Computed values

formula	space group	system	theory	lowest optical phonon at the zone centre (negative if imaginary) [cm⁻¹]
NaGeO6I	P312	-3% biaxial strain in the (0001) plane, other dimensions held	PET-OMat-S (machine-learned potential)	154.2
CSe	Pnma, No. 62	-	rVV10	-60.13